We ran transition-state theory on r2SCAN+rVV10 (no better than guessing on published processes) on the initial uptake of tricarbonyl(1,3-cyclohexadiene)ruthenium with no inhibitor on Mo(110) (clean) vs. a-SiO2 (4.1 OH nm⁻²) (precursor partial pressure 10 Pa) (remark: this method missed its lab check on sticking probabilities; first steps on ideal surfaces, not a film's selectivity; one patch of a glass that a learned potential made; the limits are for a further step that takes 1 s or no time; the slab has a lower form; this approach missed its lab check on selectivity; uptake on Mo(110) may be too high; uptake on SiO2 may be too low) and found that its lower bound on the orders of magnitude by which uptake is faster on Mo(110) than on SiO2 at 150 °C is 4.6, its lower bound on the orders of magnitude by which uptake is faster on Mo(110) than on SiO2 at 250 °C is 4.8, its lower bound on the orders of magnitude by which uptake is faster on Mo(110) than on SiO2 at 350 °C is 4.9, its upper limit of log10(R_Mo(110)/R_SiO2) for uptake at 150 °C is 12.4, its upper limit of log10(R_Mo(110)/R_SiO2) for uptake at 250 °C is 13.5 and its upper limit of log10(R_Mo(110)/R_SiO2) for uptake at 350 °C is 12.0.